Simulation summary

a-Ga-Zn-O (cation ratio Ga:Zn = 1:1), O atom (of a hydroxyl; neighbours Ga at 1.93 Å (which has 5 O), Zn at 2.04 Å (5 O); H at 0.984 Å; 0.98 Å from the defect) at interstitial H (charge -1; as a hydroxyl; nearest metals Zn at 2.6 Å, Ga at 2.6 Å, Zn at 2.7 Å, Zn at 2.8 Å and Ga at 2.9 Å)
functional: HSE06 on r2SCAN geometries
remark: such values missed their lab check; a learned potential made the glass; metals trap two of the electrons
electric quadrupole coupling constant C_Q of the O-17 nucleus: -5.23 MHz
EFG tensor asymmetry: 0.80

amorphous oxide with a metal composition of In:Ga:Zn = 1:4:1, O atom (bonded to 1 In, 1 Ga and 1 Zn at 1.82 to 2.19 Å), pristine, quenched model 6
functional: HSE06 on r2SCAN geometries
remark: such values missed their lab check; a learned potential made the glass
electric quadrupole coupling constant C_Q of the O-17 nucleus: 4.33 MHz

a-In-Ga-O (cation ratio In:Ga = 1:2), O atom (bonded to 1 In and 2 Ga; 2.83 Å from the defect) at an O vacancy (charge +2; the missing O was bonded to 2 In and 1 Ga; nearest metals Ga at 2.2 Å, In at 2.5 Å, Ga at 2.5 Å, In at 2.9 Å and In at 3.5 Å)
functional: HSE06 on r2SCAN geometries
remark: such values missed their lab check; a learned potential made the glass; the sign means little, as η is near 1
electric quadrupole coupling constant C_Q of the O-17 nucleus: -4.67 MHz

a-In-Ga-O (cation ratio In:Ga = 3:1), O atom (bonded to 4 In at 2.09 to 2.25 Å) (the lower in coupling of 2 such), pristine, quenched model 8
functional: HSE06 on r2SCAN geometries
remark: such values missed their lab check; a learned potential made the glass
electric quadrupole coupling constant C_Q of the O-17 nucleus: -1.78 MHz

a-Ga-Zn-O (cation ratio Ga:Zn = 2:1), O atom (bonded to 1 Ga and 2 Zn; to 2 Ga and 2 Zn without the defect; 3.68 Å from the defect) at interstitial H (charge +1; as a hydroxyl; nearest metals Zn at 2.3 Å, Ga at 2.4 Å, Ga at 2.9 Å, Zn at 3.0 Å and Ga at 3.1 Å)
functional: LAK on r2SCAN geometries
remark: such values missed their lab check; a learned potential made the glass; includes a lasting rearrangement of the glass
electric quadrupole coupling constant C_Q of the O-17 nucleus: -3.42 MHz

amorphous oxide with a metal composition of In:Ga:Zn = 2:1:3, O atom (neighbours Ga at 1.85 Å (which has 3 O), Zn at 2.01 Å (4 O), In at 2.33 Å (5 O), In at 2.46 Å (6 O); 2.61 Å from the defect) at an O vacancy holding one H (charge -1; as H on metal; the missing O was bonded to 1 Ga and 3 Zn; nearest metals Ga at 1.8 Å, Zn at 1.9 Å, Zn at 2.5 Å, Zn at 2.9 Å and Zn at 3.3 Å)
functional: r2SCAN
remark: such values missed their lab check; a learned potential made the glass; it may ionize in a larger cell; metals trap two of the electrons, and in HSE06 such forms are almost never as stable as charge +1
electric quadrupole coupling constant C_Q of the O-17 nucleus: 3.77 MHz
EFG tensor asymmetry: 0.04

a-Ga-Zn-O (cation ratio Ga:Zn = 5:1), O atom (bonded to 3 Ga and 1 Zn; to 2 Ga and 1 Zn without the defect; 2.44 Å from the defect) at interstitial H (charge -1; as H on metal; nearest metals Ga at 1.6 Å, Ga at 2.3 Å, Ga at 2.6 Å, Ga at 3.0 Å and Ga at 3.2 Å)
functional: r2SCAN
remark: such values missed their lab check; a learned potential made the glass; usually not the lowest form at this charge
electric quadrupole coupling constant C_Q of the O-17 nucleus: 3.43 MHz
EFG tensor asymmetry: 0.51

amorphous oxide with a metal composition of In:Ga:Zn = 2:3:1, O atom (bonded to 1 Ga and 2 Zn at 1.77 to 1.88 Å), pristine, quenched model 7
functional: r2SCAN
remark: such values missed their lab check; a learned potential made the glass
electric quadrupole coupling constant C_Q of the O-17 nucleus: 4.21 MHz
EFG tensor asymmetry: 0.70

a-In-Zn-O (cation ratio In:Zn = 2:1), O atom (bonded to 2 In and 2 Zn; 3.61 Å from the defect) at an O vacancy with one H 3.3 Å away (charge -1; as H on metal; the missing O was bonded to 3 In and 1 Zn; the metals nearest to the vacant site are In at 1.8 Å, In at 1.9 Å, In at 2.0 Å, In at 3.4 Å and In at 3.5 Å)
functional: LAK on r2SCAN geometries
remark: such values missed their lab check; a learned potential made the glass; metals trap two of the electrons, and in HSE06 such forms are almost never as stable as charge +1
electric quadrupole coupling constant C_Q of the O-17 nucleus: -4.34 MHz

amorphous oxide with a metal composition of In:Ga:Zn = 1:1:2, O atom (bonded to 1 Ga and 2 Zn; 2.82 Å from the defect) at interstitial H (charge -1; as H on metal; nearest metals Zn at 1.6 Å, Zn at 1.9 Å, Ga at 2.5 Å, Zn at 2.6 Å and Ga at 3.0 Å)
functional: r2SCAN
remark: such values missed their lab check; a learned potential made the glass; usually not the lowest form at this charge
electric quadrupole coupling constant C_Q of the O-17 nucleus: -3.07 MHz
EFG tensor asymmetry: 0.89

amorphous oxide with a metal composition of In:Ga:Zn = 10:1:1, O atom (bonded to 3 In and 1 Ga; 2.98 Å from the defect) at interstitial H (charge +1; as a hydroxyl; nearest metals Zn at 2.5 Å, In at 2.7 Å, In at 2.8 Å, In at 2.8 Å and In at 3.4 Å)
functional: r2SCAN
remark: such values missed their lab check; a learned potential made the glass
electric quadrupole coupling constant C_Q of the O-17 nucleus: -2.42 MHz
EFG tensor asymmetry: 0.55

amorphous oxide with a metal composition of In:Ga:Zn = 4:1:1, O atom (bonded to 2 In, 1 Ga and 1 Zn at 1.83 to 2.62 Å), pristine, quenched model 7
functional: r2SCAN
remark: such values missed their lab check; a learned potential made the glass; the sign means little, as η is near 1
electric quadrupole coupling constant C_Q of the O-17 nucleus: -3.89 MHz
EFG tensor asymmetry: 0.98

amorphous oxide with a metal composition of In:Ga:Zn = 5:1:6, O atom (bonded to 3 In and 1 Ga at 1.88 to 2.34 Å), pristine, quenched model 7
functional: HSE06 on r2SCAN geometries
remark: such values missed their lab check; a learned potential made the glass
electric quadrupole coupling constant C_Q of the O-17 nucleus: 3.72 MHz

amorphous In-Ga-Zn oxide (In:Ga:Zn = 3:2:1), O atom (bonded to 1 In, 2 Ga and 1 Zn; 3.13 Å from the defect) at an O vacancy (charge 0; the missing O was bonded to 3 In and 1 Zn; nearest metals In at 1.9 Å, Zn at 1.9 Å, In at 2.1 Å, In at 3.2 Å and Zn at 3.5 Å)
functional: r2SCAN
remark: such values missed their lab check; a learned potential made the glass; it may ionize in a larger cell
electric quadrupole coupling constant C_Q of the O-17 nucleus: 0.93 MHz
EFG tensor asymmetry: 0.69

a-In-Zn-O (cation ratio In:Zn = 5:1), O atom (bonded to 3 In; to 4 In without the defect; 2.83 Å from the defect) at an O vacancy with one H 2.8 Å away (charge -1; as H on metal; the missing O was bonded to 2 In and 1 Zn; the metals nearest to the vacant site are In at 1.8 Å, Zn at 1.9 Å, In at 2.5 Å, Zn at 2.7 Å and In at 3.6 Å)
functional: LAK on r2SCAN geometries
remark: such values missed their lab check; a learned potential made the glass; it may ionize in a larger cell; metals trap two of the electrons, and in HSE06 such forms are almost never as stable as charge +1
electric quadrupole coupling constant C_Q of the O-17 nucleus: 3.19 MHz

amorphous oxide with a metal composition of In:Ga:Zn = 1:2:1, O atom (bonded to 1 In, 1 Ga and 1 Zn; 3.30 Å from the defect) at interstitial H (charge -1; as H on metal; nearest metals Ga at 1.6 Å, Zn at 2.1 Å, In at 2.8 Å, Zn at 3.0 Å and Zn at 3.2 Å)
functional: HSE06 on r2SCAN geometries
remark: such values missed their lab check; a learned potential made the glass; usually not the lowest form at this charge
electric quadrupole coupling constant C_Q of the O-17 nucleus: 4.42 MHz